First-principles data

1. W on the Ru site at the coincidence interface between RuAl(110) and N-terminated TiN(111), 1 solute per 1.64 nm², 13:21 surface unit cell match, twist angle 11.3°, TiN strain 1.7% and -1.2%: RPBE (remark: the same calculation in r2SCAN missed its lab check; an idealized interface, with no sites tried inside the TiN) Δ(2γ_int) per solute atom in the Rice-Wang model, solute on the TiN fracture surface (negative = embrittling) -0.03 eV
2. Al at the Σ3 (111)[1-10] symmetric tilt grain boundary of bcc W, 1 solute atom per 0.70 nm²: GGA-PBEsol (remark: only its sign in r2SCAN was checked against measurements) Rice-Wang change in work of separation per solute atom, solute left in its as-cleaved position (negative if embrittling) -1.08 eV
3. Co substituting for Al at the coincidence interface of Al-terminated θ-CuAl2(001) with N-terminated WC-type TaN(0001), one solute atom per 1.08 nm², matched at 3:15 surface cells, rotated by 15°, TaN strained by 0.1% and -3.7%: RPBE (remark: the same calculation in r2SCAN missed its lab check; an idealized interface, with no sites tried inside the TaN; may depend strongly on the coverage; the conductor would break within itself first; the fracture surfaces are metastable) Δ(2γ_int) per solute atom in the Rice-Wang model, solute on the CuAl2 fracture surface (negative = embrittling) -0.65 eV